Simulation summary

DFT-r2SCAN predicts that NaHf2N3 (P-3m1) (-0.5% biaxial strain in the (0001) plane) has a calculated smallest direct gap of 3.029 eV.